First-principles data

Q: What does r²SCAN+rVV10 give for Zr2VFe3 (space group R-3m) (16 GPa) (remark: doubtful)?
A: The net magnetic moment μ is 0.6 μB/atom.

Q: What does PBEsol give for NaAg5Po2F2 (space group I4/mmm)?
A: The formation energy from the elements is -0.4 eV atom⁻¹.

Task: estimate the PET-OMAD-S (machine-learned potential) result for B4P2AsSb (space group Pmm2).
Answer: isotropic shear modulus μ (Hill approximation) 102.3 GPa, Young's modulus (Voigt–Reuss–Hill average) 245.6 GPa, Poisson's ratio (Voigt–Reuss–Hill average) 0.200, empirical-model Hv 15.45 GPa, polycrystalline longitudinal sound velocity 7.653 km/s and isotropic aggregate VS 4.685 km/s

Q: What does PBEsol give for Sr4Pd4Sb3As (space group Imm2)?
A: The formation energy from the elements is -0.9 eV atom⁻¹.

Q: What does GW (G₀W₀@HSE06) give for KLa2NbO6 (space group C2/m) ((010) in-plane biaxial strain of +3%, no out-of-plane cell relaxation)?
A: The calculated min. direct gap is 5.834 eV.

Task: estimate the MS2 result for Cs2ZnSnCl6 (space group Fm-3m).
Answer: calculated energy gap 2.0 eV

Q: What does r²SCAN give for Ga2AlSbAs2 (space group Cm)?
A: The volume per atom is 25 Å^3/atom.

Task: estimate the OFR2 result for CdZn3SeS2Te (space group Cm) (remark: doubtful).
Answer: orientationally averaged effective hole mass (harmonic average) 0.340 m_0

Q: What does PET-OMat-S (machine-learned potential) give for Cu2CdSiSe4 (space group Pmn21) (+2% uniaxial strain along [100], other dimensions held)?
A: The strain energy Es is 2.598 meV atom⁻¹ and the stress along the uniaxial loading direction (positive for tension) is 1.784 GPa.

Q: What does HSE06 give for Ta2MoIr (space group Fm-3m) (at the lattice parameters of Ta2NbIr) (remark: without LO-TO splitting)?
A: The highest optical phonon frequency at Γ is 233 cm^-1.

Q: What does r²SCAN give for Ta6As5P (space group P-62m)?
A: The formation energy from the elements is -0.7 eV atom⁻¹.

Task: estimate the LAK result for Sc2PAs (space group R-3m).
Answer: calculated energy gap 0.0 eV